First-principles data

| compound | symmetry | system | theory | CBM depth below vacuum [eV] | experimental value |
|---|---|---|---|---|---|
| CdHgZnS3 | Cm | (010) surface, 6.1 Å film | PBE+D3 | 3.84 | - |
| hexagonal trisodium antimonide | P63/mmc, #194 | (0001) surface plane, 4.7 Å film | r²SCAN | 1.79 | Na3Sb (hexagonal, P63/mmc): electron affinity 2.5 eV (n-type) |
| Si2GeN4 | P21/m | (010) surface, 7.5 Å film | HSE | 4.59 | - |
| wurtzite BeO | P63mc | (11-20) surface, 5.4 Å film | PBE0@PBE | 0.84 | BeO (P63mc): electron affinity 1.5 eV |